r2SCAN meta-GGA gives the 10 non-hydroxyl O atoms (those within 4 Å of the defect) at interstitial H (charge -1; as a hydroxyl; nearest metals Ga at 2.6 Å, Ga at 2.7 Å, In at 2.7 Å, In at 2.8 Å and In at 3.2 Å) in amorphous multicomponent oxide with In, Ga and Zn cations in a mole ratio of 3:1:1 (remark: not checked against measurements; a learned potential made the glass; metals trap two of the electrons, and in HSE06 such forms are almost never as stable as charge +1; without the cell's charged background, about 0.2 eV higher per unit of positive charge) an average initial-state O 1s core-level binding energy shift relative to the same atoms in the defect-free structure of -0.17 eV.